Computed values

r2SCAN predicts that Al$_2$GaNi$_4$ (#139) has a magnetic moment per atom of 0.00 μB per atom.